Calculated properties

With ωB97M-V/C-PCM//B3LYP-D4, we obtain for the conversion of HF and Cd(OH)(SeH)(H₂O)₂ to CdF(OH)(H₂O)₂ and SeH₂ in an aqueous medium (undissociated species, c = 1 mol/L, pure H2O as implicit solvent only) (remark: checked against only a few measurements) a Gibbs free energy of reaction at 25 °C of 48.0 kJ/mol. With r2SCAN-D4/SMD//B3LYP-D4, we obtain for the conversion of Si(OH)(CH₃)(OSiH₃)₂ and H₂O₂ to Si(OH)(OCH₃)(OSiH₃)₂ and H₂O in an aqueous medium (undissociated species, c = 1 mol/L, pure H2O as implicit solvent only) (remark: checked against only a few measurements) a Gibbs free energy of reaction at 25 °C of -318.7 kJ/mol. With ωB97M-V/C-PCM//B3LYP-D4, we obtain for the aqueous reaction H2O + H16GeOSi9 (SMILES O[Si]12[SiH2][SiH]3[SiH2][SiH]([SiH2][SiH]([SiH2]3)[GeH2]1)[SiH2]2) → H18GeO2Si9 (SMILES O[Si]1(O)[SiH2][SiH]2[SiH2][SiH]([GeH3])[SiH2][SiH]([SiH2]2)[SiH2]1) (undissociated species, c = 1 mol/L, pure H2O as implicit solvent only) (remark: checked against only a few measurements) a Gibbs free energy of reaction at 25 °C of -42.6 kJ/mol. With ωB97M-V/SMD//B3LYP-D4, we obtain for the aqueous reaction H2O + Ge(GeH3)2(OGeH3)2 → GeH4 + Ge(OH)(GeH3)(OGeH3)2 (undissociated molecules at 1 mol/L in pure water, no explicit solvent) (remark: checked against only a few measurements) a Gibbs free energy of reaction at 25 °C of -26.1 kJ/mol and a Δ_rE (electronic) of -8.0 kJ/mol. Calculations on the conversion of H₂O and SiF(OH)₂(GeH₃) to SiF(OH)₃ and GeH₄ in an aqueous medium (undissociated species, c = 1 mol/L, pure H2O as implicit solvent only) with ωB97M-V/SMD//B3LYP-D4 (remark: checked against only a few measurements) yield a Gibbs free energy of reaction at 25 °C of -109.7 kJ/mol and a Δ_rE (electronic) of -92.9 kJ/mol. Calculations on the conversion of CH₃C(O)OOH and SiF(OH)(GeH₃)₂ to CH₃COOH and SiF(OH)(GeH₃)(OGeH₃) in an aqueous medium (undissociated species, c = 1 mol/L, pure H2O as implicit solvent only) with ωB97M-V/SMD//B3LYP-D4 (remark: checked against only a few measurements) yield a Gibbs free energy of reaction at 25 °C of -478.2 kJ/mol and a Δ_rE (electronic) of -483.0 kJ/mol. Calculations on the conversion of HF and SiF₃(SiF₃) to SiHF₃ and SiF₄ in an aqueous medium (undissociated species, c = 1 mol/L, pure H2O as implicit solvent only) with LC-ωPBE-D3(BJ)/SMD//B3LYP-D4 (remark: checked against only a few measurements; the continuum hydrates HF too weakly) yield a Gibbs free energy of reaction at 25 °C of -150.9 kJ/mol. Calculations on the transformation of Ta(O)(OH)₂(NHTa(O)(OH)₂) into Ta(O)(OH)₂(NH₂) and Ta(O)Cl(OH)₂ by reaction with HCl under aqueous conditions (undissociated species, c = 1 mol/L, pure H2O as implicit solvent only) with ωB97M-V/C-PCM//B3LYP-D4 (remark: checked against only a few measurements) yield a Gibbs free energy of reaction at 25 °C of -65.2 kJ/mol. With r2SCAN-D4/SMD//B3LYP-D4, we obtain for the conversion of HF and Sn(OH)(OSnOH) to SnF(OH) and Sn(OH)₂ in an aqueous medium (undissociated species, c = 1 mol/L, pure H2O as implicit solvent only) (remark: checked against only a few measurements; the continuum hydrates HF too weakly) a Gibbs free energy of reaction at 25 °C of -55.1 kJ/mol. With DLPNO-CCSD(T)/CBS//B3LYP-D4 plus ωB97M-V/SMD solvation, we obtain for the aqueous reaction HF + Ti(OH)3(NHTiF3) → TiF4 + Ti(OH)3(NH2) (undissociated molecules at 1 mol/L in pure water, no explicit solvent) (remark: checked against only a few measurements; the continuum hydrates HF too weakly) a Gibbs free energy of reaction at 25 °C of -123.9 kJ/mol. Calculations on the conversion of SiHF(SiH₃)₂ and NH₂OH to SiHF(ONH₂)(SiH₃) and SiH₄ in an aqueous medium (undissociated species, c = 1 mol/L, pure H2O as implicit solvent only) with PBE0-D3(BJ)/SMD//B3LYP-D4 (remark: checked against only a few measurements) yield a Gibbs free energy of reaction at 25 °C of -78.8 kJ/mol. Calculations on the conversion of CH₃C(O)OOH and Si(OH)₃(PH₂) to CH₃COOH and Si(OH)₃(OPH₂) in an aqueous medium (undissociated species, c = 1 mol/L, pure H2O as implicit solvent only) with ωB97M-V/SMD//B3LYP-D4 (remark: checked against only a few measurements) yield a Gibbs free energy of reaction at 25 °C of -409.3 kJ/mol and a Δ_rE (electronic) of -417.0 kJ/mol.